Simulation summary

| Compound | Space group | System | Theory | Result |
|---|---|---|---|---|
| chalcopyrite zinc tin nitride | I4̄2d, No. 122 | temperature: 300 | HSE06 hybrid DFT | κ_L,c (300 K, BTE, HSE06) 52.52 W/(m K); relative increase in HSE06 κ_ph at T = 300 K with all elements monoisotopic 16.2 % |
| TaHg₂BiO₃F₃ | Pc, No. 7 | - | r2SCAN+rVV10 | total magnetic moment per atom 0.0 μB per atom |
| GaLaBaO₄ | P2₁2₁2₁, No. 19 | - | r2SCAN meta-GGA | B_0 107 GPa |
| lithium aluminum disulfide | P4̄m2, No. 115 | - | r2SCAN meta-GGA | atomic volume 19 Å^3/atom |
| lanthanum tantalate | P2₁/c, No. 14 | - | HSE06 hybrid DFT | calculated min. direct gap 5.03 eV |
| Ga₇Fe₁₆Sc₆Ge | Fm3̄m, No. 225 | - | r2SCAN meta-GGA | B_0 115 GPa |
| NbOCl | R3m, No. 160 | - | r2SCAN+rVV10 | total magnetic moment per atom 0.0 μB per atom |
| PtBa₄ | R3̄m, No. 166 | - | r2SCAN+rVV10, from the Fermi surface | average plasma frequency 0.85 eV |
| Ba3Bi4O12 | Im-3m | - | r2SCAN meta-GGA | energy width ΔE of the transparent range above the lowest plasmon resonance 0.22 eV; bandwidth of hyperbolic dispersion 0.00 eV; CIE 1976 a,b chroma 9; CIE 1976 lightness (L*) 36; colour coordinate a* -3; b* -8 |
| Cu₂YGdO₄ | P3̄m1, No. 164 | temperature: 300 | Boltzmann equation in PET-OMat, on a structure that the potential relaxed and DFT didn't | relative weight of the Wigner coherence term in κ_lat at 300 K (BTE with an ML interatomic potential) 1.18 %; τ_4ph⁻¹/τ_tot⁻¹ for heat-carrying phonons at T = 300 K (machine-learned potential, Boltzmann equation) 11.8 %; phonon mean-free-path at a normalised accumulated thermal conductivity of 0.5 at 300 K (Peierls–Boltzmann equation, ML interatomic potential) 150.6 nm; MLIP lattice thermal conductivity in the a direction at 300 K from the phonon BTE 13.31 W/(m K); MLIP-based phonon thermal conductivity in the b direction at 300 K from Boltzmann transport theory 13.31 W/(m K); c-axis phonon thermal conductivity κ_ph at T = 300 K (Boltzmann transport equation, MLFF) 17.54 W/(m K) |
| Bi₂SeS₂ | R3m, No. 160 | - | HSE06 hybrid DFT | calculated E_gap 1.1 eV |
| Ge₃SiO₈ | Cmmm, No. 65 | - | HSE06 hybrid DFT | atomic volume 9 Å^3/atom |
| Ta₅Ge₃ | I4/mcm, No. 140 | - | G0W0@r2SCAN | G0W0 electron lifetime at 2 eV 9.3 fs; single-shot GW inelastic MFP of excited electrons at 2 eV 2.5 nm; single-shot GW inelastic MFP of excited electrons at 5 eV 0.6 nm; quasihole lifetime at 2 eV from one-shot GW 14.4 fs; hole λ_inel (2 eV, G₀W₀) 2.8 nm |
| BaCaAl8 | P4/mmm | spin-orbit: if heavy | linear response in r2SCAN | EPC constant λ 0.37 |
| Ta₃YLa₂O₁₂ | C2/c, No. 15 | - | r2SCAN meta-GGA | total (electronic + ionic) dielectric constant 21 |
| BeHf₂B₃ | P6̄m2, No. 187 | spin-orbit: if heavy | the bands' velocities (r2SCAN, with PBEsol's spin-orbit correction) | plasma frequency ω_p (r²SCAN, with any spin-orbit correction) 6.06 eV |